Calculated properties

Cr$_2$RuIr$_5$ (Amm2) / r²SCAN / mean Bader basin volume (Cr) 8.8 Å³ / mean Bader basin volume (Ru) 13.5 Å³ / mean Bader basin volume (Ir) 15.5 Å³
Li$_2$Nb$_4$O$_{11}$ (C2/m) / r2SCAN+rVV10 / hole mass (along b) 2.5 m_e